Q: What does DFT (r2SCAN) give for W(Cl) Σ3 (112)/[1-10] symmetric tilt grain boundary, bcc W host with Cl at the boundary (substitutional at the most open W site, one solute per 0.74 nm²) (remark: this method missed its lab check)?
A: The energy change on moving the solute from a substitutional site in bulk W to the segregation site is -0.20 eV.